Calculated properties

Ni at the coincidence interface of Ru(0001) with Al-terminated α-Al2O3(0001), ground-state solute site, one solute per 0.76 nm² of interface, lattice-matched at 3:1 surface cells with a 30° twist, Al2O3 strained by -1.6% and -1.6% / DFT (r2SCAN) (remark: an idealized interface, with no sites tried inside the Al2O3) / shortest Ni–O interatomic distance involving the solute: 2.47 Å / shortest Ni–Al interatomic distance involving the solute: 2.49 Å / shortest Ni–Ru interatomic distance involving the solute: 2.53 Å / Hirshfeld magnetic moment of the Ni solute: 0.24 μB / V_Voronoi of the Ni solute: 13.2 Å3